We ran r2SCAN+rVV10 on BiSbTe₃ [P2₁/m, no. 11] and found that its bulk modulus B0 is 27 GPa.
We ran r2SCAN+rVV10 on C5H7N3O2 [P-1] and found that its bulk modulus B0 is 17 GPa.
We ran r²SCAN on KAu(IO₃)₄ [P1, no. 1] and found that its bulk modulus B0 is 20 GPa.
When Zn7Al [P-6m2] is calculated with r²SCAN, the bulk modulus B0 is 78 GPa.